| Compound | Space group | System | Functional | Remark | Result | experiment |
|---|---|---|---|---|---|---|
| pyrargyrite silver orthothioantimonite | - | -2.4% biaxial strain in the (0001) plane | PW91 | - | mh* (harmonic average over directions) 0.450 mₑ | - |
| Ga₃PAs₂ | No. 8 | - | PBE+D3(BJ) | - | mh* (harmonic average over directions) 0.136 mₑ | - |
| Al2AsSb | P-4m2 | - | LDA (VWN) | - | mh* (harmonic average over directions) 0.174 mₑ | - |
| Hf2ZrTiS8 | P-42m | at 2.5 GPa | PBE | doubtful | mh* (harmonic average over directions) 0.815 mₑ | - |
| gallium(II) selenide (GaSe) | - | free-standing 2D crystal | vdW-DF-cx | doubtful | mh* (harmonic average over directions) 2.759 mₑ | - |
| Cd₄P₆ICl | No. 5 | -0.8% biaxial strain in the (010) plane | r2SCAN | - | mh* (harmonic average over directions) 0.510 mₑ; energy difference ΔE with respect to the unstrained lattice 0.932 meV per atom; average in-plane normal stress (+ tensile, − compressive) -0.656 GPa | - |
| HfSSe | No. 12 | +3.6% shear strain between [010] and [100] | rev-vdW-DF2 | - | mh* (harmonic average over directions) 0.281 mₑ; energy difference ΔE with respect to the unstrained lattice 1.606 meV per atom; shear stress component 0.595 GPa | - |
| monoclinic hafnium dioxide | No. 14 | - | PBEsol | doubtful | mh* (harmonic average over directions) 2.604 mₑ | - |
| Zr₂TiO₆ | No. 71 | - | LDA | doubtful | mh* (harmonic average over directions) 0.670 mₑ | - |
| Al₂ScInN₄ | No. 156 | on the lattice of InGaAl2N4 | r2SCAN | - | mh* (harmonic average over directions) 0.788 mₑ | - |
| cubic SrTiO3 | Pm-3m | - | RPBE | doubtful | mh* (harmonic average over directions) 1.147 mₑ | - |
| GaBAsSb | R3m | - | PBE | - | mh* (harmonic average over directions) 0.130 mₑ; Voigt–Reuss–Hill shear modulus 55.20 GPa; E_Hill 132.7 GPa; C11 155.3 GPa; C12 35.31 GPa | - |
| NaCl-type barium monoselenide | - | - | PBEsol | - | mh* (harmonic average over directions) 0.457 mₑ | - |
| ordered Ge₀.₂₅Si₀.₇₅O₂ | No. 143 | -2% biaxial strain in the (11-20) plane | PW91 | - | mh* (harmonic average over directions) 1.836 mₑ | - |
| Zr₂GeSiO₈ | No. 82 | - | LDA | doubtful | mh* (harmonic average over directions) 1.469 mₑ | - |
| AlSc₂N₃ | No. 71 | - | RPBE | - | mh* (harmonic average over directions) 0.415 mₑ | - |
| Ge₃HfO₈ | No. 71 | +1.5% uniaxial strain along [010], other dimensions held | GLLB-SC | - | mh* (harmonic average over directions) 1.514 mₑ | - |
| MoSSe | P-6m2 | -2.25% biaxial strain in the (0001) plane | PBE+D3(BJ) | doubtful | mh* (harmonic average over directions) 0.949 mₑ | - |
| magnesium silicon diphosphide (MgSiP₂) | No. 33 | - | LDA | - | mh* (harmonic average over directions) 0.436 mₑ | - |
| ScIn₅N₆ | No. 157 | - | SCAN | - | mh* (harmonic average over directions) 0.410 mₑ | - |
| Al₃GaP₂Sb₂ | No. 115 | +3% biaxial strain in the (001) plane, other dimensions held | PBE | - | mh* (harmonic average over directions) 0.160 mₑ; energy difference ΔE with respect to the unstrained lattice 18.49 meV per atom; average in-plane normal stress (+ tensile, − compressive) 3.774 GPa | - |
| ordered Ge₀.₃Si₀.₇ | No. 160 | - | r2SCAN | - | mh* (harmonic average over directions) 0.182 mₑ | - |
| LiNaB₂O₄ | No. 82 | -3.6% uniaxial strain along [110], other dimensions held | SCAN | - | mh* (harmonic average over directions) 3.823 mₑ | - |
| Al₆GaScN₈ | No. 12 | -1.5% biaxial strain in the (100) plane | PBEsol | - | mh* (harmonic average over directions) 0.547 mₑ; energy difference ΔE with respect to the unstrained lattice 6.065 meV per atom; average in-plane normal stress (+ tensile, − compressive) -7.409 GPa | - |
| NaLiS2 | P3m1 | - | r2SCAN | - | mh* (harmonic average over directions) 1.517 mₑ | - |
| titania-II | No. 60 | - | PBE | - | mh* (harmonic average over directions) 1.523 mₑ | TiO2 (anatase, I41/amd): hole mass = 0.8 m_e (298 K) |
| ordered Ge₀.₅Sn₀.₅O | No. 36 | - | LDA | - | mh* (harmonic average over directions) 1.113 mₑ | - |
| YScInN3 | P3m1 | -3% uniaxial strain along [0001] | PBEsol | - | mh* (harmonic average over directions) 0.584 mₑ; energy difference ΔE with respect to the unstrained lattice 10.89 meV per atom; σ (uniaxial, tension positive) -8.875 GPa | - |
| ordered In₀.₅Al₁.₅O₃ | No. 8 | +0.5% biaxial strain in the (001) plane | PBE+D3(BJ) | - | mh* (harmonic average over directions) 2.761 mₑ; energy difference ΔE with respect to the unstrained lattice 0.469 meV per atom; average in-plane normal stress (+ tensile, − compressive) 1.393 GPa | - |
| silicon dioxide (SiO₂) | No. 119 | -0.75% biaxial strain in the (100) plane | WC | - | mh* (harmonic average over directions) 1.931 mₑ | - |
| LuY₂LaO₆ | No. 6 | +6.75% shear strain between [001] and [010] | PBEsol | - | mh* (harmonic average over directions) 1.089 mₑ; energy difference ΔE with respect to the unstrained lattice 10.11 meV per atom; shear stress component 3.486 GPa | - |
| Zn₂CdMg₃O₆ | No. 6 | - | mBJ | doubtful | mh* (harmonic average over directions) 1.343 mₑ | - |